Computed values

Q: What does r²SCAN give for Mo6W5Zr [Immm]?
A: The N(E_F) is 0.42 per eV per atom.

Q: What does r²SCAN give for Sc4Pd3Ga16 [P4/mmm]?
A: The N(E_F) is 0.23 per eV per atom.

Task: estimate the r²SCAN result for GaSr2Si [P2_1/m].
Answer: N(E_F) 0.52 per eV per atom

Task: estimate the r²SCAN result for CaLaPt2 [Fm-3m].
Answer: N(E_F) 0.45 per eV per atom

Q: What does r²SCAN give for Ir4Lu5Si10 [P4/mbm]?
A: The N(E_F) is 0.34 per eV per atom.

Q: What does r²SCAN give for SrPd3As2 [C2/m]?
A: The N(E_F) is 0.44 per eV per atom.

Task: estimate the r²SCAN result for FeCo4Zn [Cmmm].
Answer: N(E_F) 0.70 per eV per atom

Task: estimate the r²SCAN result for GaCoY [Pnma].
Answer: N(E_F) 0.59 per eV per atom

Task: estimate the r²SCAN result for RhIrIn4 [P4/mmm].
Answer: N(E_F) 0.44 per eV per atom

Task: estimate the r²SCAN result for ZnNi2Zr2 [P4/mbm].
Answer: N(E_F) 0.77 per eV per atom

Q: What does r²SCAN give for Cr2CoB2 [Cmmm]?
A: The N(E_F) is 0.43 per eV per atom.

Q: What does r²SCAN give for Zn3Ni2 [R-3m]?
A: The N(E_F) is 0.30 per eV per atom.

Task: estimate the r²SCAN result for ordered Ti5Ge1.5Si1.5 [P-62m].
Answer: N(E_F) 0.51 per eV per atom

Task: estimate the r²SCAN result for BaAuSi [P-6m2].
Answer: N(E_F) 0.64 per eV per atom

Q: What does r²SCAN give for Ni4Zr3Si2 [P-62m]?
A: The N(E_F) is 0.89 per eV per atom.

Q: What does r²SCAN give for Hf8MoPt2 [C2/m]?
A: The N(E_F) is 0.57 per eV per atom.

Task: estimate the r²SCAN result for FeWB [Pnma].
Answer: N(E_F) 0.57 per eV per atom

Task: estimate the r²SCAN result for Fe4Co [C2/m].
Answer: N(E_F) 0.44 per eV per atom

Q: What does r²SCAN give for PdLa [Cmcm]?
A: The N(E_F) is 0.71 per eV per atom.

Task: estimate the r²SCAN result for Ag8Al3 [C2/m].
Answer: N(E_F) 0.27 per eV per atom

Task: estimate the r²SCAN result for CuNi2Hf2 [Immm].
Answer: N(E_F) 0.67 per eV per atom

Q: What does r²SCAN give for ZnCuBa2 [Amm2]?
A: The N(E_F) is 0.78 per eV per atom.

Task: estimate the r²SCAN result for InPd2La [Pmma].
Answer: N(E_F) 0.39 per eV per atom

Task: estimate the r²SCAN result for AlTi5 [P-62m].
Answer: N(E_F) 0.74 per eV per atom